Simulation summary

r2SCAN meta-GGA run on silicon channel with a La0.9Al0.1O0.91N0.39 dielectric (remark: a learned potential made the glass; this method failed its lab check) finished: insulator mass density ρ = 5.686 g cm⁻³, relative permittivity of the insulating film at optical frequencies = 4.896
r2SCAN meta-GGA run on 1L-WSe2 channel with a Mg0.9Hf0.1O1.1 dielectric (remark: a learned potential made the glass; this method failed its lab check) finished: insulator mass density ρ = 3.921 g cm⁻³, relative permittivity of the insulating film at optical frequencies = 3.063
r2SCAN meta-GGA run on gallium nitride channel with a Sr0.5Ti0.5O0.91N0.39 dielectric (remark: a learned potential made the glass) finished: insulator mass density ρ = 3.935 g cm⁻³, relative permittivity of the insulating film at optical frequencies = 4.196
r2SCAN meta-GGA run on 4H-SiC channel with a Si0.9Hf0.1O1.45N0.36 dielectric (remark: a learned potential made the glass) finished: insulator mass density ρ = 2.950 g cm⁻³, relative permittivity of the insulating film at optical frequencies = 2.550
r2SCAN meta-GGA run on 4H-SiC channel with a Zn0.6Si0.4O1.4 dielectric (remark: a learned potential made the glass) finished: insulator mass density ρ = 3.671 g cm⁻³, relative permittivity of the insulating film at optical frequencies = 2.754
r2SCAN meta-GGA run on 4H-SiC channel with a Zr0.6Al0.4O1.8 dielectric (remark: a learned potential made the glass) finished: insulator mass density ρ = 4.509 g cm⁻³, relative permittivity of the insulating film at optical frequencies = 3.832
r2SCAN meta-GGA run on gallium arsenide channel with an aluminum tantalate dielectric (remark: a learned potential made the glass; this method failed its lab check) finished: insulator mass density ρ = 5.260 g cm⁻³, relative permittivity of the insulating film at optical frequencies = 3.216
r2SCAN meta-GGA run on gallium nitride channel with an Y0.5Zr0.5O1.27N0.32 dielectric (remark: a learned potential made the glass) finished: insulator mass density ρ = 5.151 g cm⁻³, relative permittivity of the insulating film at optical frequencies = 4.635